| Formula | Space group | Case | Method | Remark | Result |
|---|---|---|---|---|---|
| wurtzite GaN | P63mc | K on Ga's site, charge 0, spin 1, about Cs symmetry, nucleus: Ga with 4 N at 1.92 to 1.94 Å, 1.94 Å from the atom with the most spin, mean of 2 alike | HSE06 | the isotropic part lacks core polarization | smallest-magnitude principal value of the ⁶⁹Ga hyperfine tensor -44.7 MHz; middle principal value of A(⁶⁹Ga) by magnitude -45.7 MHz; ⁶⁹Ga A-tensor eigenvalue of largest magnitude -47.3 MHz |
| Mg3CdTe4 (magnesium cadmium telluride) | P-43m, cubic | Mg-site P (PMg), an ordered alloy | HSE06 | - | d_NN(P–Te) at q = +2 2.61 angstrom; P off-site displacement, q = +2 0.02 angstrom; d_NN(P–Te) at q = 0 2.70 angstrom; P off-site displacement, q = 0 0.57 angstrom; d_NN(P–Te) at q = -1 2.65 angstrom; P off-site displacement, q = -1 1.06 angstrom |
| substrate-free ZrO2 film 5 cation layers thick, cut parallel to the (211) plane of the antipolar Pbca crystal | - | indexed on a 10.1 × 5.3 × 5.1 Å cell, with 4 × (O replaced by NH) on each face per 91 Å² cell | r²SCAN+rVV10 | not checked against measurements | average metal–nitrogen bond distance for surface N bonded to 4 cations 2.13 angstrom; avg. Bader charge of surface N (CN = 4) -1.67 e; average bond length d_avg between surface NH and its 3 coordinating cations 2.28 angstrom; average Bader charge of surface NH bonded to 3 cations -1.22 e; average bond length d_avg between surface NH2 and its 2 coordinating cations 2.33 angstrom; average Bader charge of surface NH2 bonded to 2 cations -0.65 e |
| monoclinic HfO2 | P21/c | Si on Hf's site next to interstitial N, charge +2, spin 1/2, about C1 symmetry, nucleus: O with 3 Hf at 2.05 to 2.13 Å, 2.51 Å from the atom with the most spin | r²SCAN on HSE06 geometries | - | atomic spin population (Voronoi partitioning) 0.014 electrons |
| 4H-SiC | P63mc, hexagonal | O–Ga complex (OC–GaSi), 4H polytype, charge 0, spin 1/2, on the hexagonal site of Si and the quasi-cubic site of C, about C1 symmetry, nucleus: Si with 4 C at 1.88 to 1.89 Å, 2.9 Å from the atom with the most spin | DD-PBE0 on HSE06 geometries | - | atomic spin population (Voronoi partitioning) 0.029 electrons |
| SiGe (F-43m) with V on 6.25% of the Si sites (1.5×10²¹ cm⁻³) | - | ordered alloy, periodic array of neutral dopants, at the undoped r2SCAN lattice, no spin-orbit coupling | LAK on r²SCAN geometries | not checked against measurements | V d-band center (majority spin, in the conduction band) relative to the valence band maximum 1.49 eV; lower edge of the majority-spin V d band in the conduction band relative to the VBM 1.19 eV; E_top − E_VBM of the majority-spin V d resonance in the conduction band 2.03 eV; filling of the majority-spin vanadium d level in the conduction band 0.0 %; V character of the majority spin V d-derived conduction-band level 58 % |
| the reaction Si(CH3)2(OC(CH3)(CHC(CH3)(O)))* → acac* + Si(CH3)2* on Pt(111) | - | acac: acetylacetonate | RPBE//rev-vdW-DF2 | - | forward barrier E_a,fwd, referenced to the adsorbed reactant 0.47 eV |
| O vacancy with added H and F near the interface of monoclinic HfO2(001) on amorphous SiO2 | - | 0.2 Å into the monoclinic HfO2 from interface 1 | r2SCAN | one site in one model; includes a wider rearrangement of the stack; the same calculation in HSE06 missed its lab check | +2/0 transition energy with respect to the valence-band top of monoclinic HfO2 2.43 eV |